[r2SCAN+rVV10] (20-3) InTe5 surface in Cm (remark: perhaps lowered by a distortion): surface energy γ = 0.34 J/m²
[r2SCAN] molybdenum(VI) nitride trichloride in P-1: calculated smallest direct gap = 1.98 eV
[r2SCAN] (101) Y12Pd5In surface in Immm: work function φ = 3.57 eV
[the study of doping limits (r2SCAN, against HSE06's band edges)] ZrSnSe3 in Pnma: n-type dopability limit below the conduction-band minimum (CBM) = -0.12 eV
[r2SCAN+U] Cr2UO6 in P-31m, neutral oxygen-site vacancy (VO), O-rich: formation energy = 4.64 eV
[r2SCAN+rVV10] (102) NdCuS2 surface in P21/c: surface energy γ = 0.69 J/m²
[r2SCAN] Li16Tl15Zn16CrS32 in P1 (remark: the magnetic order is undecided): magnetic moment per atom = 0.06 Bohr magnetons per atom
[r2SCAN+rVV10] LaRhZn in Pnma: magnetic moment per atom = 0.00 Bohr magnetons per atom
[r2SCAN] Li2ZnGe3 in P3m1: formation energy from the elements = -0.22 eV atom⁻¹
[r2SCAN] Pr3Si2 in P4/mbm: rigidity modulus = 38 GPa, modulus of elasticity in tension = 96 GPa
[r2SCAN] (151) Nb2B3 surface in Cmcm: work function φ = 3.93 eV
[the study of a defect (r2SCAN+rVV10, against HSE06's band edges)] rhenium ditelluride in P-1, aluminum interstitial defect (Al_{i}): defect formation energy at mid-gap under the most favorable growth conditions = 2.52 eV, ΔEf of the interstitial (EF at mid-gap, μ of the pure element) = 1.58 eV
[r2SCAN] Ca2In2O5 in Pnma, (110) surface: surface energy γ = 1.36 J/m²
[DD-r2SCANH with spin-orbit coupling] Ag2Ga2Al7BS16 in C2: calculated E_gap = 3.37 eV
[r2SCAN+rVV10] ordered AgIn0.5Ga0.5Te2 in I-4: formation energy from the elements = -0.31 eV atom⁻¹
[G0W0@r2SCAN (with r2SCAN's spin-orbit coupling added)] RbHgI3 in P21/c: calculated lowest direct energy gap at the G0W0 level including spin–orbit interaction = 3.66 eV, calculated ΔEg (direct minus fundamental, SOC-corrected G0W0) = 0.00 eV
[HSE06] ZnS2O6F2 in R-3: calculated E_gap = 7.32 eV
[r2SCAN] CaBeSi2N4 in I-4: density = 3.24 g/cc, ΔE vs. competing phases = 279 meV per atom, energy of cohesion = 5.44 eV atom⁻¹
[r2SCAN] Sc3SiS2 in Immm, (103) surface: ΔE_ads of undissociated NH3 at the r²SCAN level = -0.94 eV
[r2SCAN] Ce2Nd2O7 in Cmcm: density = 6.74 g/cc, ΔE vs. competing phases = 60 meV per atom
[the study of a defect (r2SCAN, against HSE06's band edges)] AgHgPO4 in Fdd2, chromium on the phosphorus site (CrP): defect formation energy at mid-gap under the most favorable growth conditions = 1.55 eV
[an optimally tuned hybrid with spin-orbit coupling] Li3Sb17S27 in P1: calculated E_gap = 1.40 eV
[r2SCAN+rVV10] CuTaO3 in C2/m: density = 7.32 g/cc, ΔE vs. competing phases = 63 meV per atom, energy of cohesion = 6.46 eV atom⁻¹
[HSE06] Ca5Dy3Mn3Ti5O24 in P1 (remark: 4f levels left out): calculated E_gap = 2.14 eV